- Ni₂GaAl₂ (P3m1): PET-OMat-S (machine-learned potential) V/N 14 Å3/atom
- In2TeS (Cm): PBE V/N 30 Å3/atom